{"formula": "Be1 Hg1 Se2", "sg": "I4̄2d, #122", "xc": "DFT (r2SCAN)", "stiffness matrix element C11 [GPa]": 94.2, "stiffness matrix element C12 [GPa]": 52.4, "stiffness matrix element C13 [GPa]": 49.9, "stiffness matrix element C33 [GPa]": 80.4, "stiffness matrix element C44 [GPa]": 37.8, "stiffness matrix element C66 [GPa]": 41.6}